Computed values

[r²SCAN] Cs2BiSb (P212121): E_f = -0.57 eV atom⁻¹
[r²SCAN] SrBiHfO4 (I4mm): E_f = -2.65 eV atom⁻¹